DFT results

* m-ZrO₂, hafnium–hydrogen defect pair (Hf_Zr–Hᵢ), in the q = -1 charge state: r2SCAN meta-GGA (remark: such values missed their lab check) defect-induced change in the 1s binding energy of one oxygen atom 0.6 Å from the center of the defect (initial-state model, relative to the perfect crystal) -0.47 eV, defect-induced change in the 1s binding energy of one oxygen atom 2.2 Å from the center of the defect (initial-state model, relative to the perfect crystal) -0.09 eV, defect-induced change in the 1s binding energy of one oxygen atom 2.3 Å from the center of the defect (initial-state model, relative to the perfect crystal) -0.29 eV, defect-induced change in the 1s binding energy of one oxygen atom 2.4 Å from the center of the defect (initial-state model, relative to the perfect crystal) -0.30 eV, defect-induced change in the 1s binding energy of one oxygen atom 2.9 Å from the center of the defect (initial-state model, relative to the perfect crystal) -0.21 eV, defect-induced change in the 1s binding energy of one oxygen atom 3.0 Å from the center of the defect (initial-state model, relative to the perfect crystal) -0.08 eV
* gaseous Rh(OOH)Cl2: ωB97M-V//ωB97X-D3(BJ) (remark: a ground state's spin is unsure) 2S+1 (ground state) 1
* a shorted capacitor of wurtzite Al0.75Y0.25N (0001) between C-ended TaC(111) electrodes, 8 cation planes thick, ordered alloy with zigzag chains of the rarer cation, rock-salt TaC strained to fit the film, abrupt single-domain model: r²SCAN+rVV10 (remark: not checked against measurements; the electrode is strained by up to 6.2%) polarization along the film normal for the mid-film geometry at zero electric field, with respect to the layered hexagonal structure 119.3 μC cm⁻², displacement field D in the middle of the film 121.8 μC cm⁻², out-of-plane strain ε_33 at the film's midplane (reference: bulk at the same in-plane lattice) 0.4 %
* interstitial C near the interface of amorphous Al2O3 on amorphous InGaZn4O7, 2.0 Å into the amorphous Al2O3 from interface 2, bonded to 1 Al + 2 O at charge +2, bonded to 2 Al + 1 O at charge 0, Fermi level at the VBM of amorphous InGaZn4O7, against graphite: HSE06 hybrid DFT (remark: one site in one model; not converged with the cell's size; not checked against measurements) E^f (q = +1) 2.85 eV
* a-Si₃N₄ surface at coverages of 4.3 nm⁻² for NH₂ and 4.3 nm⁻² for NH, etch step (*N)SiF3 + H2O(g) → *NH + SiF3(OH)(g) (H2O breaking the last Si-N back bond; once the site has reacted with 2 HF), Si site, reactant r(Si-F) = 1.57, 1.58, 1.59 Å and r(Si-N) = 1.68 Å, rupture of the 1.68 Å bond, A_cell = 1.16 nm²: HSE06-D3(BJ)//r²SCAN+rVV10 (remark: not checked against measurements; one patch of a glass that a learned potential made; one site of one small amorphous model; the reference surface relaxed to a lower form; the surface is metastable, as it has a lower form) reactant adsorption energy (negative if bound) -0.62 eV
* amorphous In-Ga oxide (In:Ga = 1:2), O atom (neighbours Ga at 1.83 Å (which has 4 O), In at 2.10 Å (5 O), In at 2.26 Å (5 O)), defect-free, quenched sample 4, 1 eV broadening, energy scale calibrated to ZnO's measured peak: r²SCAN with a full core hole (remark: not checked against measurements; a learned potential made the glass) oxygen K-edge photoabsorption cross section at peak 1 of 3 1.56 Mb, O K-edge XAS intensity at the top of peak 2 of 3 (as a cross section) 0.93 Mb, absolute height of the 3rd of 3 oxygen K-edge absorption peaks 0.43 Mb
* CaF2 (space group Fm-3m), Zn migration by the interstitial mechanism, path: the lowest for long-range travel, charge 0: DFT (PBEsol) (remark: an unconfirmed saddle; not checked against measurements) minimum eigenvalue of ΔP_ij = P_ij(saddle) − ⟨P_ij(ground state)⟩, averaged over orientations, P being the elastic dipole tensor (positive for expansion) -3.5 eV, intermediate principal value of the saddle-point elastic dipole tensor relative to the orientation-averaged ground state (positive = expansive) 2.6 eV, max. principal value of the migration dipole tensor, transition state minus orientational average of the ground state (> 0 for expansion) 3.5 eV
* (101) surface of α-cristobalite SiO₂ with a single-silanol density of 4.9 nm⁻², O atom (in HORu; bonded to H and Ru; accepting an H bond from O) of the adsorbed product of the step O-Ru(C5H5)* + H2O + H2O → O-Ru(OH)* + CpH + H2O (earlier: RuCp2 binds at O-H and loses Cp as CpH), areal coverage of 0.61 per square nanometer: PBEsol ΔSCF on r²SCAN+rVV10 geometries (remark: not checked against measurements; the product may have lower forms) O 1s chemical shift referenced to the oxygen atom bonded to 2 H in the free H₂O molecule -2.81 eV